DFT results

* decomposition of surface-bound CH3CH2CH2CH2 to surface-bound CH3CH2CH2CH and hydrogen adatom on Ru(10-15): RPBE//rev-vdW-DF2 (remark: not checked against measurements) reaction energy (each species adsorbed separately) -0.05 eV
* gas-phase ion-pair formation e⁻ + GeF4(OMe2) → GeF4⁻ + Me2O⁺ + e⁻: r2SCAN-D4//ωB97X-D3(BJ) (remark: not checked against measurements) thermochemical threshold energy at 0 K 8.41 eV
* gas-phase dissociation Me2S2 → CH3SSCH2 + H, parent molecule: dimethyl disulfide: CCSD(T)//ωB97X-D3(BJ) (remark: not checked against measurements) bond dissociation energy at 0 K 4.05 eV
* a single Ru adatom on one layer of pseudomorphic W on Ta(110): r2SCAN+rVV10 (remark: this method missed its lab check on metal adatoms; the added element's arrangement is assumed) adsorption energy from the free atom (negative if bound) -6.450 eV
* reaction Ni(CH2CHCH2)Cp(g) + 2/3 Si3H8(g) → NiSi2(s) + CpH(g) + CH3CHCH2(g) + 5/3 H2(g): r2SCAN+rVV10//rev-vdW-DF2 (remark: this method missed its lab check, putting depositions too far uphill) electronic reaction energy -2.53 eV, reaction free energy with each gas at 1 bar (200 °C) -3.54 eV, reaction free energy with each gas at 1 bar (300 °C) -3.76 eV, reaction free energy with each gas at 1 bar (400 °C) -3.98 eV
* Al(C2H5)3* → Al(C2H5)2* + C2H5* on O-precovered, Al-terminated RuAl(100) (15.8 O/nm²), 1.07 nm² surface supercell: harmonic transition-state theory on rev-vdW-DF2 (remark: this method missed its lab check on clean surfaces' barriers; the surface itself rearranges; may include a further rebuilding of the surface; may be too fast, as any rise to the separated fragments isn't counted) log10 of the reaction probability per collision from the gas (300 °C, if the layer doesn't block it) 0.0
* amorphous In2O3, O atom (bonded to 4 In at 2.15 to 2.27 Å), defect-free, quenched sample 3: DFT (r2SCAN) (remark: such values missed their lab check; a learned potential made the glass) quadrupole coupling C_Q of ¹⁷O -1.73 MHz, field-gradient asymmetry η 0.66
* fourth transition state in the aqueous cleavage of the Al-O bond of Al(OH)2(H2O)-OSi(OH)3 (a cluster model of a silicate of Al) by H3PO4, 3 further explicit waters, etchant at 1 mol/L, a path on which the metal first binds the new group; at this point: Al-O breaks: B3LYP-D4/C-PCM Al-O distance (bond to the leaving group) 2.890 Å, magnitude of the imaginary frequency 50 cm-1
* a-Si3N4 surface bearing 4.3 NH2 groups and 4.3 NH groups per nm², reaction N-H* + HfCp(NMe2)3 → N-Hf(C5H5)(NMe2)2* + HNMe2 (HfCp(NMe2)3 = (cyclopentadienyl)tris(dimethylamido)hafnium) at a full inhibitor layer of benzotriazole (bound by benzotriazole + NH2* → C6H4N3* + NH3; 3.4 per nm²), A = 1.16 nm², P = 10 Pa: transition-state theory on rev-vdW-DF2//r2SCAN+rVV10 (remark: not checked against measurements; from a constrained structure, not a true saddle; its edge-sharing tetrahedra may be unusually reactive; one patch of a glass that a learned potential made; the final products' energy is unknown; the slab has a lower form; with estimated vibrations) log10 of the net rate per site in s⁻¹, ignoring competing reactions (150 °C) -64.4, log10 of the net rate per site in s⁻¹, ignoring competing reactions (250 °C) -52.9, log10 of the net rate per site in s⁻¹, ignoring competing reactions (350 °C) -45.1
* NiPdSi (P-62m), r2SCAN structure: hybrid DFT (HSE06) mean Fermi velocity 7.12 ×10⁵ m/s
* the reaction SiHCl3* → SiCl3* + H* on Si-terminated TiSi(210) (axes b < c < a): rev-vdW-DF2 Si-H distance in the transition state (breaking bond) 1.83 Å, magnitude of the transition state's imaginary frequency (rigid slab) 117 cm-1, net Bader charge on the adsorbate in the transition state -1.02 e, zero-point correction to the forward barrier -0.05 eV
* one Ru atom on free-standing monolayer 1H-MoSe2 with O in place of one Se of the upper face, where it lands from above: r2SCAN+rVV10 (remark: this method missed its lab check) height above the sheet's mid-plane 2.56 Å
* LiAl (Fd-3m, No. 227), vacancy on the aluminum sublattice: DFT (r2SCAN) (remark: this method missed its lab check on diffusion in compounds; its lowest form is Li vacancy plus Li on Al's site) migration barrier 1.46 eV, migration barrier counted from the lowest metastable state on its path 1.01 eV
* SiO2 on Si0.75Ge0.25(110) strained to Si, Si dangling bond (backed by three Si, a centre of the Pb family) near the interface, 0.9 Å into the Si0.75Ge0.25 from interface 1, total charge 0, reaction: Si• + H2 → Si-H + H: LC-ωPBE (remark: one path at one site in one model; the released atom ends up bonded, not free; the same calculation in HSE06 missed its lab check) energy of the transition state relative to the neutral dangling bond alone and H2 in the gas 1.50 eV, reaction energy from separated reactants to separated products 0.96 eV
* AlMe3 adsorbed on Si(111), with one CH3 on each top Si atom, molecularly adsorbed at 0.87 per nm²: RPA+rSE@PBEsol//r2SCAN+rVV10 (remark: not checked against measurements; counts from the monomer, though the vapour can be largely dimers) adsorption energy (negative if bound) -0.41 eV
* amorphous InGaZnO4 with a low mass density of 5.24 g cm⁻³, In atom (neighbours O at 2.08, 2.10, 2.14, 2.20, 2.46 and 2.61 Å; nearest metal Ga at 3.03 Å; 4.34 Å from the defect) at an O vacancy (charge +1; the missing O was bonded to 2 In and 1 Zn; nearest metals Zn at 1.9 Å, In at 2.3 Å, In at 2.5 Å, Ga at 3.1 Å and Ga at 3.8 Å): LAK on r2SCAN geometries (remark: not checked against measurements; a learned potential made the glass; the isotropic part lacks core polarization; this form is never the stable one in HSE06) isotropic ¹¹⁵In hyperfine coupling 131 MHz, principal ¹¹⁵In hyperfine value (smallest in size) 126 MHz, principal ¹¹⁵In hyperfine value (middle in size) 127 MHz, principal ¹¹⁵In hyperfine value (largest in size) 139 MHz
* the gas-phase reaction HfCp2Cl2 + cyclo[NHSiH2NHSiH2] → Hf(cyclo[NSiH2NHSiH2])CpCl2 + CpH, second reactant: a molecular model of a silazane ring of two Si; surface modeled: silicon nitride: ωB97X-D3(BJ) (remark: a structure keeps a stray imaginary mode) H-N distance (reacting bond in the second reactant) 1.00 Å, H-N Mayer bond order (reacting bond in the second reactant) 0.96
* hydroxylated monoclinic HfO2(-111), with 2.3 terminal OH and 2.3 bridging OH per nm², N atom (in C9H24HfN3O3; bonded to 2 C and Hf, and to Hf of the surface; one of 2 alike) of the adsorbed product of the step O-Hf(NEtMe)3* + O3 → O-Hf(NEtMe)2(NMeCHMe-OOOH)* (earlier: Hf(NEtMe)4 binds at O-H and loses NEtMe as HNEtMe), coverage 0.76 per nm²: PBEsol ΔSCF on r2SCAN+rVV10 geometries (remark: not checked against measurements; the product may have lower forms) core-level N 1s binding-energy shift (relative to N bonded to 2 C and Hf in gaseous Hf(NEtMe)4) 0.41 eV
* Zr(NEtMe)4 adsorbed on Mo(110), with half a layer of O in threefold hollows (2×1), molecularly adsorbed at 0.55 per nm²: r2SCAN+rVV10 (remark: at best metastable, as a reacted form is lower in r2SCAN+rVV10) shortest bond from adsorbate Zr to surface O 2.28 Å, shortest bond from adsorbate N to surface Mo 2.28 Å, shortest bond from adsorbate H to surface Mo 2.10 Å, largest change in Zr-N bond length on adsorption 0.304 Å, largest change in C-H bond length on adsorption 0.111 Å, largest change in C-N bond length on adsorption -0.044 Å
* HF-mediated Sn–O bond scission in the SnO2 model cluster Sn(OH)3-OSn(OH)3 in water, 1 further explicit water, etchant at 1 mol/L, a path on which the metal first binds the new group: r2SCAN-D4/SMD//B3LYP-D4 (remark: this method missed its lab check; the metal has fewer neighbors than in many solids, so may react far more easily than its film; the metal may hold too few waters; ωB97M-V's barriers on metals are below measured ones; forms with a further bridge, which can be much lower, were left out) Gibbs energy barrier at 25 °C (largest rise from the reactants or any minimum reached first) 54.2 kJ/mol, log10 of the Eyring rate per bond in s⁻¹ (25 °C, 1 mol/L of etchant) 3.3
* monoclinic HfO2, space group P21/c, doped with barium (6.25% of cation sites) and containing 3.12% compensating oxygen vacancies, zero pressure, one Hf30Ba2O62 SQS: DFT (r2SCAN) (remark: not checked against measurements) calculated band gap (counting any defect levels) 4.14 eV
* polar o-phase (Pca21) ZrO2 (101) film with 8 layers of metal ions and vacuum on both sides, polarization along c, per 37 Å² cell: 2 H2O on each side, 1 H⁺ removed from the positive side and added to the negative side: one-shot HSE06 on r2SCAN+rVV10 orbitals and geometries (remark: not checked against measurements; sensitive to the arrangement of H; the k-mesh can miss a band edge) electron affinity (from the bulk band edge, polarization's positive face) 1.83 eV, electron affinity (from the bulk band edge, polarization's negative face) 0.81 eV
* a-Al2O3 between two Mo(110) contacts (6.2 extra O/nm²), Al atom (bonded to 4 O at 1.72 to 1.83 Å; 5.0 Å into the amorphous Al2O3 from the electrode's outer plane) in a stack: LAK ΔSCF on r2SCAN geometries (remark: atoms' shifts narrowly missed their lab check; one small model of the interface; the stack has a lower, rebuilt form; the oxide's binding energies are probably too high) core-level Al 2p binding energy (from the Fermi level, calibrated to one measured line) 75.27 eV
* gaseous CoCp(CO)(N2): ωB97M-V//PBE0-D3(BJ) (remark: a ground state's spin is unsure) energy of the triplet relative to the singlet 13.0 kJ/mol